Q: What does PET-OMat-S (machine-learned potential) give for BiAu3Ag2 (space group #155)?
A: The elastic constant C44 is 31.30 GPa, the highest zone-centre vibration of the computed cell is 132.6 cm⁻¹ and the energy of mixing from Au5Bi and Ag5Bi in the R32 structure is -25.21 meV/atom.

Q: What does MACE-MPA-0+D3(BJ) (machine-learned potential) give for Hf3Se5S (space group #157)?
A: The elastic constant C44 is 14.39 GPa and the Poisson's ratio (Hill average) is 0.193.

Q: What does rigid-ion Morse (force field) give for SnZrBa2O6 (space group #123)?
A: The elastic constant C44 is 89.41 GPa, the Poisson's ratio (Hill average) is 0.254, the longitudinal speed of sound in a polycrystal is 6.658 km/s, the transverse speed of sound in a polycrystal is 3.824 km/s and the elastic Debye temperature is 519.6 K.

Q: What does PET-OMAD-S (machine-learned potential) give for GeSi3C3Sn (space group #156)?
A: The elastic constant C44 is 64.60 GPa.